We ran r²SCAN+D3(BJ) on a sheet of Zr2Sn3S5Se5 [Cm] (2 layers) and found that its ionization potential is 6.32 eV. We ran hybrid DFT (HSE06) on S substituting for As (SAs) in monoclinic K₃BAs₂ [C2/c, monoclinic] (substituted fraction x = 1/8) and found that its lattice constant a is 9.521 Å, its lattice constant b is 9.212 Å, its lattice constant c is 9.182 Å, its mean distance from the doped site to its nearest neighbour is 1.793 Å and its change in volume per atom is -1.143 %. When Y substituting for Hf in HfGeO4 [I41/a] (1 in 4) is calculated with DFT (r2SCAN) (remark: doubtful), the substitution energy is 2.56 eV. When Ga substituting for Zn (GaZn) in orthorhombic AuCu₂Zn [Pmm2, orthorhombic] (substituted fraction x = 1/8) is calculated with PET-OMat-S (machine-learned potential), the substitution energy is 0.05 eV. When Ti substituting for Sb (TiSb) in a sheet of SbBO₃ (substituted fraction x = 1/6) is calculated with BEEF-vdW (remark: doubtful), the electron affinity is 3.02 eV. When a neutral In-site vacancy (VIn) (site 2 of 3) in orthorhombic In₃Ga₄AlAs₈ [Amm2, orthorhombic] (32-atom cell, μi = μi(pure element)) is calculated with DFT (PBEsol), the formation energy is 3.02 eV. We ran SOGGA on a (1 0 1)-oriented tetragonal Ca₃La₄ surface [I4/mmm, tetragonal] (thickness t = 11.1 Å) and found that its density of states within about 0.2 eV of the Fermi level is 1.555 states/eV per atom. When a (0 1 0)-oriented orthorhombic Fe₅As surface [Cmmm, orthorhombic] (thickness t = 11.8 Å) is calculated with BEEF-vdW, the density of states within about 0.2 eV of the Fermi level is 0.966 states/eV per atom, the spin polarisation near the Fermi level is -26.54 % and the largest spin moment on one atom is 2.635 μB. When a (11-20)-oriented rhombohedral KTiS₂ surface [R3m, rhombohedral] (thickness t = 7.1 Å) is calculated with DFT (LDA) (remark: doubtful: it includes the strain energy of another functional's geometry), the surface energy is 0.50 J/m². When the (110) surface of MgNbRuAl [F-43m] (13.3 Å film) is calculated with DFT (PBEsol), the surface energy is 2.03 J/m². When tetragonal Tl₂SeBr₆ [I4/m, tetragonal] is calculated with DFT (PBEsol) (remark: doubtful), the hole mass (harmonic mean over directions) is 1.085 m_e. When a (11-20)-oriented trigonal RbMgCrF₆ surface [P312, trigonal] (thickness t = 7.8 Å) is calculated with r²SCAN+rVV10, the electron affinity is 4.26 eV. We ran PET-OMat-S (machine-learned potential) on a (1 0 0)-oriented orthorhombic TaNi₅ surface [Cmmm, orthorhombic] (thickness t = 3.6 Å) and found that its surface energy is 2.38 J/m². We ran DFT (r2SCAN) on a neutral Bi-site vacancy (VBi) (12-fold site) in tetragonal La₇Bi₃N₂ [I4/mmm, tetragonal] (24 atoms/cell) and found that its density of states within about 0.4 eV of the Fermi level is 0.861 states/eV per atom. We ran DFT (r2SCAN) on N substituting for O (NO) (site 1 of 3) in monoclinic HfAsO₄F [C2/m, monoclinic] (substituted fraction x = 1/16) and found that its substitution energy is 4.78 eV. We ran DFT (r2SCAN) on a neutral N vacancy in Ti3GeN [Cmcm] (30-atom cell) and found that its density of states within about 0.4 eV of the Fermi level is 0.604 states/eV per atom.